{"formula": "tetragonal Co2 Cu1 Ni1", "sg": "P4mm, no. 99", "xc": "DFT (PBEsol)", "formation energy [eV atom⁻¹]": 0.06}